Computed values

Compound  System  Method  Remark  Result
bulk ZnO (P63mc) in which antimony occupies 6.25% of the zinc positions (impurity density 2.6×10²¹ cm⁻³)  periodic array of neutral dopants, at the undoped r2SCAN lattice, site symmetry 1, no spin-orbit coupling  LAK on r²SCAN geometries  not checked against measurements; another form is close in energy, and other methods may prefer it  spectral weight kept by the unfolded band (at the Fermi surface) 66 %; share of the band on Sb (at the Fermi surface) 12 %; share of the band on the replaced atom before doping (at the Fermi surface) 2.7 %
Si (Fd-3m) with Te on 3.12% of the Si sites (1.5×10²¹ cm⁻³)  periodic array of neutral dopants, at the undoped r2SCAN lattice, no spin-orbit coupling  HSE06 on r²SCAN geometries  not checked against measurements  spectral weight kept by the unfolded band (at the Fermi surface) 64 %; share of the band on Te (at the Fermi surface) 14 %; share of the band on the replaced atom before doping (at the Fermi surface) 3.1 %
Si (Fd-3m) with Te on 1.85% of the Si sites (9.2×10²⁰ cm⁻³)  periodic array of neutral dopants, at the undoped r2SCAN lattice, no spin-orbit coupling  TASK on r²SCAN geometries  not checked against measurements  spectral weight kept by the unfolded band (at the Fermi surface) 66 %; share of the band on Te (at the Fermi surface) 14 %; share of the band on the replaced atom before doping (at the Fermi surface) 1.9 %